Calculated properties

Ca₃Au₉Sn₂ [C2/m] by r2SCAN → a-axis length 14.11 Å, unit-cell parameter b 10.57 Å, lattice constant c 4.288 Å
CoPtPdNi (100) surface [I4̄m2], slab thickness = 3.8 Å by PBEsol → surface formation energy 2.26 J/m^2
NaAg₂Cl₃ (100) surface [I4/mmm], slab thickness = 3.9 Å by HSE06 → mean nearest-neighbour (NN) spacing 2.599 Å, separation of the film's two opposite outermost atomic planes 2.335 Å, minimum interatomic distance 2.594 Å
Mg₂Pb₃S₄Se (112̄0) surface [R3̄m], slab thickness = 8.0 Å by HSE06 (remark: doubtful: the cells may differ in a second way, such as a distortion that only some of them made, so their differences needn't come from the stated change) → theoretical min. direct gap 2.436 eV
In₃Al₂NP₄ (010) surface [Cm], slab thickness = 5.9 Å by r2SCAN → surface formation energy 0.91 J/m^2
Ru₃As₂ [P3̄m1] by SevenNet-0 (machine-learned potential) (remark: doubtful: it relaxed to a cell whose proportions differ from the given one's by over 8%) → V/N 15.7 A^3/atom
CaZn₂GaAl (100) surface [I4̄m2], slab thickness = 10.1 Å by r2SCAN+SOC → theoretical Eg 0.00 eV
HoCuAs₂ [P4/nmm] by r2SCAN+SOC → density of states within about 0.2 eV of the Fermi energy 0.365 states/eV per atom, largest atomic spin magnetic moment 3.791 Bohr magnetons, max. abs. orbital moment on a single atom 1.035 Bohr magnetons
HfCuAl₂ [P4/mmm], titanium at the hafnium position, on 1 of 8 sublattice sites by r2SCAN+D3(BJ) → energy of substitution 0.00 eV
Fe₂SSe [P4mm], chlorine at the sulfur position, on 1 of 8 sublattice sites by r2SCAN+rVV10 (remark: doubtful) → density of states within about 0.4 eV of the Fermi energy 0.612 states/eV per atom
Ru₇Ni₃ [P6̄m2] by PBEsol → density of states within about 0.4 eV of the Fermi energy 1.135 states/eV per atom, spin polarization around the Fermi energy -16.09 %, largest atomic spin magnetic moment 0.557 Bohr magnetons
Hf3Au2Al [Fd-3m], Cd substituting for Au, 1 in 8 by PBEsol → energy of substitution 1.27 eV
Rh8Al5Ga3 [P1] by LDA → theoretical Eg 0.00 eV
Zr₄CuSe₄S₄ [F4̄3m] by r2SCAN → E_form -1.57 eV/atom
MnFe2Al [I4/mmm] by MS1 (remark: doubtful: the cells may be in different spin or electronic states, so their differences needn't come from the stated change) → largest atomic spin magnetic moment 2.103 Bohr magnetons
Zr₂TiPt₂NiGe₃ [Imm2] by r2SCAN → V/N 18.0 A^3/atom
BiVO4 [C2], (100) surface, 12.6 Å film by MACE-MPA-0 (machine-learned potential) → surface formation energy 0.28 J/m^2
VSbO₅ [C2/c] by r2SCAN → a-axis length 7.099 Å, unit-cell parameter b 8.630 Å, lattice constant c 7.206 Å
MnOF₂ (010) surface [P2₁/c], slab thickness = 4.9 Å by HSE06 → theoretical Eg 1.97 eV
Ta₆CrRu (100) surface [I4/mmm], slab thickness = 11.2 Å by r2SCAN+rVV10 → electron work function 4.75 eV
rutile-type silicon(IV) oxide (100) surface, slab thickness = 10.5 Å by non-SCC DFTB (tight binding) → surface formation energy 0.88 J/m^2 [expt.: SiO2 (amorphous): mean surface energy = 0.26 J/m² (296 K, total surface energy (enthalpy), heat of solution)]
atokite (Pd₃Sn), gallium at the tin position, on 1 of 8 sublattice sites by PBEsol → theoretical HOMO-LUMO gap 0.000 eV
Ir₂Co (100) surface [C2/m], slab thickness = 14.0 Å by HSE06 → net magnetic moment μ 1.10 μ_B/atom
Ti₃Pt₄Si₄ [Immm] by PET-OMat-S (machine-learned potential) → E_form -0.85 eV/atom
Mn3Co2, (001) film, about 9 Å thick ({11-21} on the underlying hexagonal axes), with Fe for the outermost Co by BEEF-vdW (remark: doubtful) → electron work function 4.48 eV
MgRh2Zn3Si2 [P3m1] by r2SCAN → density of states within about 0.4 eV of the Fermi energy 0.191 states/eV per atom
AgCuHgGeTe₄ [I4̄], gallium at the germanium position, on 1 of 4 sublattice sites by r2SCAN+SOC (remark: doubtful: it includes the strain energy of another functional's geometry) → energy of substitution -0.86 eV
Cd₃ZnSe₃Te [Cm] by LDA (remark: doubtful: it includes the strain energy of another functional's geometry) → E_form -0.48 eV/atom
BaPt₂In (112̄0) surface [R3̄m], slab thickness = 6.9 Å by PBEsol → surface formation energy 0.95 J/m^2
In₃Ga₃AlP₇ [R3m], cadmium at the indium position (site 3 of 3), on 1 of 9 sublattice sites by LDA (remark: doubtful) → M_tot per cell 0.119 Bohr magnetons, largest atomic spin magnetic moment 0.008 Bohr magnetons
AgIn₂AsTe₂ [I4̄m2] by vdW-DF-cx → V/N 32.6 A^3/atom
Ga₂SiS [I4̄2d] by DD-RSH-CAM → theoretical Eg 1.99 eV